First-principles data

1. unsupported 2-cation-layer Hf0.5Zr0.5O2 (111) slab cleaved from the monoclinic P21/c phase, alternating Hf and Zr planes, 4 H2O adsorbed per 49 Å² cell on each surface: HSE06 on r2SCAN+rVV10 geometries (remark: the same calculation in r2SCAN+rVV10 missed its lab check) E_surf (mean of both faces, relative to the crystal and free H2O at 0 K) -0.08 J m-2, reaction energy per H2O taken up by the bare film (negative if exothermic) -1.029 eV
2. unsupported 6-cation-layer (111) slab cleaved from ferroelectric o-HfO2 (Pca21), polar axis ∥ c, 1×2 cell (90 Å²), OH⁻ adsorption on the (+) face and H⁺ adsorption on the (−) face, 2 each per cell: one-shot HSE06 on r2SCAN+rVV10 orbitals and geometries (remark: not checked against measurements) E_surf (mean of both faces, relative to the crystal and free H2O at 0 K) 0.97 J m-2, relative energy ΔE taking the bulk m-phase (P21/c) and isolated H2O at 0 K as zero 298.9 meV per cation, ΔE_bulk of the parent phase relative to the m-phase (P21/c) 71.9 meV per cation, reaction energy relative to the bare film per pair of charges added to the surfaces, with uptake of H2O (negative if favorable) -2.346 eV
3. a free-standing (100) film of 6 cation layers cut from antipolar orthorhombic (Pbca) ZrO2, indexed on a 10.1 × 5.3 × 5.1 Å cell, with 2 H2O taken up on each face per 27 Å² cell: r2SCAN on r2SCAN+rVV10 geometries (remark: the same calculation in r2SCAN+rVV10 missed its lab check) E_surf (mean of both faces, relative to the crystal and free H2O at 0 K) -0.14 J m-2, reaction energy per H2O taken up by the bare film (negative if exothermic) -1.682 eV
4. free-standing brookite TiO2 nanosheet with (210) faces and 3 cation layers, pristine surface, indexed using lattice parameters 9.2, 5.4 and 5.1 Å: one-shot HSE06 on r2SCAN+rVV10 orbitals and geometries (remark: not checked against measurements) E_surf (mean of both faces) 0.73 J m-2